[Ba(C3H2O4)(H2O)8] (solvent: water), tricapped trigonal prismatic, singlet, ligand bound by 1 carboxyl O; ligand, in any protonation state: malonate by ωB97M-V/SMD//B3LYP-D4 with no outer waters -> Ba–O(carboxyl) Wiberg bond index 0.06, max. WBI(Ba–OH2) 0.04